With SevenNet-0+D3(BJ) (machine-learned potential), we obtain for a sheet of rhombohedral Bi2Te3 in R-3m (3 layers) an energy of cleavage of 0.42 J/m².

Calculations on a sheet of TiNiSnS3 in P21/m (1 layer) with r2SCAN+rVV10 yield an energy of cleavage of 0.65 J/m².

With r2SCAN+rVV10, we obtain for a sheet of SiTe in P-3m1 (1 layer) an energy of cleavage of 0.29 J/m².

With rVV10, we obtain for a sheet of SnGeS2Se2 in P21/m (3 layers) an energy of cleavage of 0.40 J/m².

With rev-vdW-DF2, we obtain for a sheet of alpha-SnSe in Pnma (1 layer) an energy of cleavage of 0.49 J/m².

With r2SCAN+D3(BJ), we obtain for a sheet of Sb4S2SeTe3 in Cm (3-layer-thick film) an energy of cleavage of 0.42 J/m².

With PET-OMat-S+D3(BJ) (machine-learned potential), we obtain for a sheet of BaRh2F12 in P-1 (1L) an energy of cleavage of 0.19 J/m².

Calculations on a sheet of aluminum thiophosphate in C2/m (3-layer-thick film) with rVV10 yield an energy of cleavage of 0.36 J/m².

With HSE06+D3, we obtain for a sheet of AsS2 in C2 (1L) an energy of cleavage of 0.19 J/m².

With rVV10, we obtain for a sheet of Zr2Sn2S7Se in Pm (2-layer-thick film) an energy of cleavage of 0.38 J/m².

With PET-MAD-S 1.6+D3(BJ) (machine-learned potential), we obtain for a sheet of In3SeF7 in P3m1 (2-layer-thick film) an energy of cleavage of 0.10 J/m².

Calculations on a sheet of PdP2S6 in C2 (1L) with HSE06+D3 yield an energy of cleavage of 0.22 J/m².

Calculations on a sheet of YInI6 in C2 (2 layers) with HSE06+D3 yield an energy of cleavage of 0.12 J/m².

With r2SCAN+rVV10, we obtain for a sheet of RhPCl2 in P3m1 (1L) an energy of cleavage of 0.29 J/m².

Calculations on a sheet of Zr2VS4Te2 in Cm (1L) with rVV10 yield an energy of cleavage of 0.33 J/m².

With r2SCAN+D3(BJ), we obtain for a sheet of Sb4STe5 in C2/m (1 layer) an energy of cleavage of 0.32 J/m².

With rVV10, we obtain for a sheet of arsenic(III) oxide in C2 (3-layer-thick film) an energy of cleavage of 0.28 J/m².

Calculations on a sheet of nickel diselenide in P-3m1 (5-layer-thick film) with optB86b-vdW yield an energy of cleavage of 0.71 J/m².

Calculations on a sheet of Li2OsCl6 in R-3 (1L) with r2SCAN+rVV10 yield an energy of cleavage of 0.21 J/m².

Calculations on a sheet of HfTiSe3Te in Pm (1L) with rVV10 yield an energy of cleavage of 0.40 J/m².

With rVV10, we obtain for a sheet of Bi3InSb2Te9 in Cm (1L) an energy of cleavage of 0.44 J/m².

With rVV10, we obtain for a sheet of Eu3Bi2S4F4 in I4/mmm (2-layer-thick film) an energy of cleavage of 0.76 J/m².

Calculations on a sheet of ZrSn2S5Se in Cm (2-layer-thick film) with HSE06+D3 yield an energy of cleavage of 0.22 J/m².

With r2SCAN+D3(BJ), we obtain for a sheet of Sn4GeSSe9 in Cm (1L) an energy of cleavage of 0.31 J/m².